DFT results

formula; symmetry; case; theory; result
CuCo2Te4; I41/amd, No. 141; Br replacing Te, 1 in 16; OFR2; density of electronic states g(E) within roughly 0.4 eV on either side of the Fermi level 0.410 states/eV per atom
RbPbSbCl6; P312, No. 149; neutral H interstitial, 27-atom cell, from the pure elements; r2SCAN; formation enthalpy 1.1 eV
KInGe2O6; C2/c, No. 15; Cl replacing O (site 2 of 3), 1 in 24; HSE06; "calculated largest gap near EF 3.818 eV; calculated ε(lowest unoccupied) − ε(highest occupied) 0.000 eV"
In2Al3P3Sb2; R3m; Mg substituting for In (next to 1 P and 3 Sb), 1 in 8; HSEsol; calculated ε(lowest unoccupied) − ε(highest occupied) 0.000 eV